Calculations on La(OH)$_3$·H$_2$O [P2$_1$, no. 4] with r2SCAN+D4 yield a V/N of 8.9 Å³ per atom.